Calculated properties

* non-crystalline InGaZnO4, O atom (neighbours Ga at 1.86 Å (which has 4 O), In at 2.15 Å (6 O), In at 2.16 Å (5 O); 2.57 Å from the defect) at interstitial H (charge -1; as H on metal; nearest metals Zn at 1.7 Å, Ga at 1.7 Å, Ga at 3.1 Å, In at 3.4 Å and In at 3.4 Å): r2SCAN ΔSCF (remark: not checked against measurements; a learned potential made the glass; usually not the lowest form at this charge; includes a lasting rearrangement of the glass; without the cell's charged background, about 0.2 eV higher per unit of positive charge) XPS chemical shift ΔEb of the O 1s level relative to its mean in the defect-free film -0.40 eV